Calculated properties

formula & system & theory & remark & E_vac − E_CBM(bulk) at the positive polar face [eV] & electron affinity from the bulk CBM at the negative polar surface [eV] \\
\hline
a free-standing (101) film of 12 cation layers cut from polar orthorhombic (Pca21) HfO2 & polar axis c, with 1 × (F⁻ added on the positive face and O replaced by F on the negative face) per 36 Å² cell & one-shot HSE06 on r2SCAN+rVV10 orbitals and geometries & not checked against measurements; the k-mesh can miss a band edge & 1.67 & 2.08 \\